free-standing (110) film of 10 cation layers cut from zinc blende (F-43m) GaN, indexed on a 4.5 × 4.5 × 4.5 Å cell, 2×2 cell, with 3 H2O taken up on each face per 57 Å² cell by r²SCAN+rVV10 (remark: this method missed its lab check) → γ$_{surf}$ (mean of both faces, relative to the crystal and free H2O at 0 K) 0.09 J/m2, mean H$_{2}$O uptake energy per molecule, relative to the adsorbate-free film (negative if downhill) -2.590 eV
O-substituted NbN(100) (10.3 N per nm² replaced, starting from the bare surface), reaction N(surface) + 1/2 O2(g) → O(surface) + 1/2 N2(g), 0.78 nm² cell by r²SCAN+rVV10 (remark: not checked against measurements; a rebuilt layer, which a real surface needn't reach) → average reaction energy from zero to this coverage -1.97 eV
gaseous WF6(NHMe2), name: (dimethylamine)hexafluorotungsten by binary-encounter-Bethe (BEB) theory on G0W0 levels//ωB97X-D3(BJ) (remark: not checked against measurements) → Maxwellian electron-impact ionization rate coefficient at T$_{e}$ = 2 eV 8.2e-17 m³/s, Maxwellian electron-impact ionization rate coefficient at T$_{e}$ = 3 eV 1.2e-15 m³/s, Maxwellian electron-impact ionization rate coefficient at T$_{e}$ = 5 eV 1.2e-14 m³/s, Maxwellian electron-impact ionization rate coefficient at T$_{e}$ = 10 eV 9e-14 m³/s
clean Ir(111), band of the C-H stretch of CH bonded to two C and Ir (2 modes per cell) at the reacting site after the step Pt(MeCp)Me3 → Pt(MeCp)Me2* + Me*, 1.0 nm² cell by r²SCAN+rVV10 (remark: not checked against measurements; other bonds also changed, which the equation doesn't show; the product may have lower forms) → surface-normal component of the infrared intensity per cell 0.2 km/mol
reaction Ru(PhEt)(chd)* → Ru(cyclo[C(CH2CH2)CHCHCHCHCH])(chd)* + H* on Ru(10-15) precovered with 5.9 O per nm², 1.69 nm² cell, PhEt: ethylbenzene, chd: 1,3-cyclohexadiene by harmonic transition-state theory on RPBE//rev-vdW-DF2 (remark: the layer rearranges into a higher form than its reference, and a lower one may exist; the search may have missed a lower arrangement of the layer; may be too fast, as any rise to the separated fragments isn't counted) → log10(s$_{r}$) at 300 °C, with s$_{r}$ the reactive sticking coefficient without blocking by the layer -15.0
reaction AlH(CH3)2* → Al(CH3)2* + H* on Al-terminated RuAl(100) precovered with 1.9 chd per nm², 1.61 nm² cell, chd: 1,3-cyclohexadiene by rev-vdW-DF2 (remark: the program warned about an electronic state) → d$_{TS}$(Al-H), breaking bond 3.69 Å, ν‡ (magnitude of the imaginary frequency, fixed slab) 276 cm⁻¹, net atomic Bader charges summed over the adsorbate in the transition state -0.39 e, ZPE(TS) − ZPE(reactant state) -0.10 eV
m-zirconium dioxide, interstitial molybdenum atom (Mo$_{i}$) by r²SCAN → r$_{min}$(Mo–O), charge state q = -1 2.12 Å
gaseous ZnEt2(NHMe2), name: (dimethylamine)diethylzinc by G0W0@ωB97X-D3(BJ)//ωB97X-D3(BJ) (remark: not checked against measurements) → BE of occupied level 2 (levels counted from the highest, degeneracies grouped) 8.9 eV, BE of occupied level 3 (levels counted from the highest, degeneracies grouped) 11.2 eV, BE of occupied level 4 (levels counted from the highest, degeneracies grouped) 11.5 eV, BE of occupied level 5 (levels counted from the highest, degeneracies grouped) 11.8 eV, BE of occupied level 6 (levels counted from the highest, degeneracies grouped) 11.9 eV, BE of occupied level 7 (levels counted from the highest, degeneracies grouped) 12.2 eV
amorphous In-Ga-Zn oxide (In:Ga:Zn = 3:1:1), defect-free by r²SCAN with semicore states (remark: such values missed their lab check; a learned potential made the glass) → maximum mean magnitude of the ⁶⁷Zn nuclear quadrupole coupling constant C_Q over 8 quenched samples 26.1 MHz, 1σ scatter of the mean quadrupole coupling constant magnitude C_Q of ⁶⁷Zn over 8 quenched samples 2.2 MHz, average magnitude of the ⁷¹Ga quadrupole coupling constant C_Q, mean of 8 quenched samples 18.4 MHz, mean size of the quadrupole coupling C_Q of ⁷¹Ga, lowest of 8 quenched samples 16.8 MHz, average magnitude of the ⁷¹Ga quadrupole coupling constant C_Q, maximum of 8 quenched samples 21.7 MHz, 1σ spread in mean magnitude of C_Q for ⁷¹Ga between 8 independently quenched samples 1.7 MHz
otherwise clean GaP(110), reaction H2(g) + CH3* → H* + CH4(g) (exchange with a surface group; the molecule's H atom bonds to the surface group's C atom, and the rest of the molecule stays on the surface) at a surface Ga atom, a neighbouring P bears H, 1.25 nm² cell by transition-state theory on r²SCAN+rVV10 (remark: not checked against measurements) → log10(r/s⁻¹) per free site from the gas at 1 Torr and 400 °C -5.9, log10(r/s⁻¹) per free site from the gas at 1 Torr and 550 °C -4.2, log10(r/s⁻¹) per free site from the gas at 1 Torr and 700 °C -3.1
amorphous ternary oxide containing indium and zinc in a mole ratio of 5 to 1, O atom (bonded to 3 In at 2.03 to 2.09 Å), defect-free, quenched sample 7 by r²SCAN (remark: such values missed their lab check; a learned potential made the glass) → electric quadrupole coupling constant C_Q of the O-17 nucleus 5.21 MHz, electric field gradient asymmetry parameter 0.39
Ca-substituted BaZrO$_{3}$ perovskite (1 Ca replacing Zr, 1 O vacancy, 8-f.u. cell), lowest arrangement found, stress-free, space group Pm by r²SCAN+rVV10 (remark: not checked against measurements) → effective number of nearest neighbors around Zr 5.8, maximum deviation of zirconium from its ideal crystallographic position 0.14 Å, average distance from Ca to its bonded neighbors 2.200 Å, shortest nearest-neighbour bond length at Ca sites 2.166 Å, effective number of nearest neighbors around Ca 5, maximum deviation of calcium from its ideal crystallographic position 0.03 Å
chlorinated monoclinic HfO2(-111), with 2.3 terminal Cl and 6.9 bridging Cl per nm², one impact of a neutral 15 eV Ar atom, incident along the normal, aimed at a point 0.1 Å from the highest atom, which is Cl, on a line that passes 0.07 Å from Cl 2.1 Å above the top and 0.70 Å from Hf 0.2 Å below the top, slab at 0 K, at the moment of the greatest force on the projectile by PBEsol on r²SCAN geometries (remark: not checked against measurements; one trajectory, not a mean) → potential energy referenced to the undisturbed surface and a distant projectile 7.31 eV
amorphous Al$_{2}$O$_{3}$ on an amorphous In$_{3}$GaZn$_{2}$O$_{8}$ substrate, O atom (bonded to 3 Al at 1.79 to 1.85 Å; 2.5 Å from the defect's centre; 5.3 Å into the amorphous Al2O3 from the other interface) at an O vacancy (charge 0; 5.2 Å into the amorphous Al2O3 from the interface) in a stack by PBEsol ΔSCF on HSE06 geometries (remark: atoms' shifts narrowly missed their lab check; one small model of the interface) → O 1s binding energy shift with respect to the same atom without the defect 0.01 eV, initial-state term of ΔE$_{B}$(O 1s) relative to the same atom in the defect-free model 0.40 eV, O 1s ΔBE, final-state part (with defect minus without, same atom) -0.39 eV
amorphous In-Ga-Zn oxide (In:Ga:Zn = 5:1:6), O atom (bonded to 1 In, 1 Ga and 1 Zn; 3.42 Å from the defect) at interstitial H (charge -1; as a hydroxyl; nearest metals Zn at 2.4 Å, Zn at 2.4 Å, Zn at 2.4 Å, Ga at 2.6 Å and In at 2.7 Å) by LAK on r²SCAN geometries (remark: such values missed their lab check; a learned potential made the glass; it may ionize in a larger cell; metals trap two of the electrons, and in HSE06 such forms are almost never as stable as charge +1; includes a lasting rearrangement of the glass) → electric quadrupole coupling constant C_Q of the O-17 nucleus 3.70 MHz
amorphous Ga-Zn oxide (Ga:Zn = 5:1), O atom (bonded to 2 Ga and 1 Zn; 3.20 Å from the defect) (the higher in shift of 2 such) at an O vacancy (charge 0; the missing O was bonded to 2 Ga and 1 Zn; nearest metals Zn at 1.6 Å, Ga at 1.7 Å, Ga at 1.7 Å, Ga at 3.2 Å and Ga at 3.7 Å) by r²SCAN (remark: not checked against measurements; a learned potential made the glass; with the core hole its sign may differ) → initial-state O 1s core-level shift (CLS) from the mean O binding energy in the defect-free film -0.13 eV, initial-state O 1s core-level shift (CLS) from the same atom's binding energy in the pristine structure 0.19 eV